* LaRhAs [I41md], r2SCAN structure: HSE06 mean Fermi velocity 5.23 ×10⁵ m/s
* amorphous HfO2 with 6.7 OH per nm², surface Hf atom (bonded to 7 O; 2.5 Å below the adsorbate-free surface's top heavy atom) beside intact adsorbed ZrCp(NMe2)3, coverage 0.84 per nm²: PBEsol ΔSCF on r2SCAN+rVV10 geometries (remark: its lab check passed, but had no case like this; one small patch, and a learned potential made the glass; its calibration, in a metal, may not carry over; a bond of the surface opens; less sure for a transition metal in a compound) core-level Hf 4f7/2 binding energy (from the vacuum level of the adsorbate-free surface, calibrated to one measured line) 20.72 eV
* aqueous species VCl(OH)3(H2O)⁻, trigonal bipyramidal, triplet: ωB97M-V/SMD//B3LYP-D4 with no outer waters intrinsic atomic orbital charge on V 1.33 e, intrinsic atomic orbital charge on the Cl ligand -0.72 e, mean intrinsic atomic orbital charge per hydroxide ligand -0.58 e, intrinsic atomic orbital charge on the water ligand 0.13 e, intrinsic atomic orbital charge on the most positive H 0.431 e, spin population on V 2.00
* CF3CHO_ads on rhodium (111): detailed balance with unit sticking on r2SCAN+rVV10//rev-vdW-DF2 (remark: the same calculation in rev-vdW-DF2 missed its lab check on binding energies; the slab's lower magnetic state isn't used) log10 of the desorption rate constant in s⁻¹ (200 °C) 1.5, log10 of the desorption rate constant in s⁻¹ (300 °C) 4.4, log10 of the desorption rate constant in s⁻¹ (400 °C) 6.4
* SiCl2 adsorbed on Si-terminated tetragonal MoSi2(112) precovered with 3.2 CH per nm², 1.24 nm² cell: RPBE//rev-vdW-DF2 (remark: the same calculation in rev-vdW-DF2 missed its lab check on clean surfaces; the surface itself rearranges) adsorption energy (negative if bound) -1.78 eV, change in adsorption energy from the clean surface (positive if weaker) -0.37 eV
* amorphous In-Ga-O with In:Ga = 3:1, In atom (bonded to 6 O at 2.11 to 2.32 Å), defect-free, quenched sample 3: LAK on r2SCAN geometries (remark: such values missed their lab check, which had only other elements; a learned potential made the glass) quadrupole coupling C_Q of ¹¹⁵In 180 MHz
* bare (010) surface of α-MoO3, ligand transfer O* + SOCl2 → O-SOCl* + Cl*, which hands Cl to a top Mo atom (originally bonded to 6 O), 1.29 nm² cell: r2SCAN+rVV10 (remark: the slab may be too thin) Bader charge of the reacting Mo atom at the transition state 2.73 e, Bader charge of the reacting O atom at the transition state -0.82 e, Bader charge of the reacting S atom at the transition state 1.91 e, Bader charge of the reacting Cl atom at the transition state -0.50 e
* an adlayer of atomic W on W(110), 1.14 nm² cell: rev-vdW-DF2 (remark: not checked against measurements; lies above a mixture of thinner and denser layers in rev-vdW-DF2) mean formation energy per adsorbate (3.5 per nm², against W(s)) 0.91 eV, mean formation energy per adsorbate (5.3 per nm², against W(s)) 0.81 eV, mean formation energy per adsorbate (7.0 per nm², against W(s)) 0.56 eV, mean formation energy per adsorbate (8.8 per nm², against W(s)) 0.51 eV, mean formation energy per adsorbate (10.5 per nm², against W(s)) 0.34 eV, mean formation energy per adsorbate (12.3 per nm², against W(s)) 0.22 eV
* adsorbate-free Ru (0001) facet, surface Ru atom (bonded to H and 9 Ru, and to C of the adsorbate; level with the adsorbate-free surface's top heavy atom; one of 2 alike) beside reacted SiMe3(NHSiMe3) (split into C5H16NSi2 (on Ru) and CH3 (on Ru)), coverage 0.99 per nm²: PBEsol ΔSCF on r2SCAN+rVV10 geometries (remark: its lab check passed, but had no case like this; other products may be lower) core-level Ru 3d5/2 binding energy (from the Fermi level, calibrated to one measured line) 279.81 eV, core-level Ru 3d5/2 binding-energy shift (relative to the substrate's own line) -0.19 eV
* one adsorbed Co atom at an A-type step (square, {100}-like step face) on Co(0001): transition-state theory on RPBE (remark: the same calculation in r2SCAN+rVV10 missed its lab check on barriers; only a scale, as the barrier is under 3 kT) rate per path of hopping on the terrace (250 °C) 1.9e+11 s⁻¹, rate per path of hopping on the terrace (400 °C) 3.4e+11 s⁻¹
* m-HfO2(010) between two W(110) contacts (5.6 extra O/nm²), O atom (bonded to 4 Hf at 2.12 to 2.39 Å; 3.5 Å from the defect's centre; 4.1 Å into the monoclinic HfO2(010) from the electrode's outer plane) at N on O's site (1.7 Å into the monoclinic HfO2(010) from the electrode's outer plane) in a stack: PBEsol ΔSCF on r2SCAN geometries (remark: atoms' shifts narrowly missed their lab check; one small model of the interface; the oxide's binding energies are probably too high) core-level O 1s binding energy (from the Fermi level, calibrated to one measured line) 531.48 eV
* adlayer of Cp on Al-terminated θ-CuAl2(001), 1.83 nm² cell: RPBE//rev-vdW-DF2 (remark: not checked against measurements; lies above a mixture of thinner and denser layers in rev-vdW-DF2) mean formation energy per adsorbate (3.3 per nm², against CH4(g) and H2(g)) 6.75 eV